Simulation summary

At the r2SCAN level, an O atom (bonded to 2 In and 2 Zn; 3.40 Å from the defect) at interstitial H (charge -1; as a hydroxyl; nearest metals Zn at 2.3 Å, In at 2.5 Å, Ga at 2.8 Å, In at 3.0 Å and Zn at 3.2 Å) in non-crystalline In–Ga–Zn oxide with [In]:[Ga]:[Zn] = 5:1:6 (remark: not checked against measurements; a learned potential made the glass; it may ionize in a larger cell; metals trap two of the electrons, and in HSE06 such forms are almost never as stable as charge +1; includes a lasting rearrangement of the glass; without the cell's charged background, about 0.2 eV higher per unit of positive charge; with the core hole its sign may differ) shows an O 1s binding energy shift without final-state effects, relative to the O average in the defect-free film of 0.39 eV and an initial-state oxygen 1s core-electron binding energy minus that of the same atom without the defect of 0.12 eV.
According to DD-PBE0 on HSE06 geometries, a Zr-on-Hf substitution neighboring a Lu-on-Hf substitution in monoclinic HfO2 in P21/c, monoclinic (charge +1, spin 1, about C1 symmetry, nucleus: Hf with 7 O at 2.04 to 2.20 Å, 2.11 Å from the atom with the most spin) has an atomic spin population (Voronoi partitioning) of -0.017 electrons.
According to r²SCAN molecular dynamics, the recoil ejection of F from the surface of AlN(0001) carrying 3 F per 4 outermost Al (outermost F atom with 1 F-Al bond to the surface, recoil along the outward surface normal, 1.00 nm² cell, 0 K) (remark: not checked against measurements; the fragment may still share charge with the slab where its flight was stopped) has a minimum recoil energy for ejection of 7.64 eV and a recoil threshold in units of the frozen-atom removal energy of 1.09.
At the harmonic transition-state theory on rev-vdW-DF2 level, the surface reaction Ir(cyclo[CCHCHCHCH])(CO)2(ads) → Ir(CO)2(ads) + cyclo[CCHCHCHCH](ads) on IrAl(110) with Al/Ir termination (remark: this method missed its lab check on barriers; an adsorbate's ring lies on the surface, and has nearly left its metal) shows a log10 kf(200 °C) in s⁻¹ of 2.8, a log10 kf(300 °C) in s⁻¹ of 4.6 and a log10 kf(400 °C) in s⁻¹ of 5.9.
According to r²SCAN+rVV10, the reaction O-H* + SiH2Cl2 → O-SiH2Cl* + HCl (first ligand exchange) on hydroxylated bixbyite In2O3(111) facet with bridging OH groups at a density of 3.4 per square nanometre (slab area 1.78 nm² per cell) (remark: this method missed its lab check on barriers; a higher saddle may lie on the way; the saddle covers only part of the step) has a forward barrier from the adsorbed state of 0.96 eV and a TS energy relative to isolated reactants of -0.72 eV.
According to HSE06, Ca on Ga's site next to interstitial H in wurtzite GaN in P63mc (charge +1, spin 1/2, about C1 symmetry, nucleus: Ga with 4 N at 1.93 to 1.95 Å, 4.69 Å from the atom with the most spin) (remark: the isotropic part lacks core polarization) has an isotropic hyperfine parameter a(⁶⁹Ga) of -12.6 MHz and a ⁶⁹Ga anisotropic hyperfine parameter b (A∥ = a + 2b) of 3.19 MHz.
At the ωB97M-V/SMD//B3LYP-D4 level, the first TS of aqueous H2SO5-mediated Si-Si bond oxidation in the silicon model cluster SiF3-SiH3 (3 further explicit waters, etchant at 1 mol/L, its parts already together, multistep oxidation; at this point: Si-O forms and H transfer) shows a Si-Si Wiberg bond order (bond to the leaving group) of 0.89, an intrinsic atomic orbital (IAO) charge on the Si center of 1.64 e, a charge of the departing Si atom in the intrinsic atomic orbital basis of 0.32 e and a Wiberg index of the developing Si···O bond of 0.38.
According to r2SCAN, a Cu-on-Si substitution in sinoite (Si2N2O) (N↑ − N↓ equivalent to 1 μB at q = -2 and 0 μB at q = -3) (remark: such values missed their lab check) has an emission FWHM at 0 K for hole capture in charge state -3 of 0.51 eV.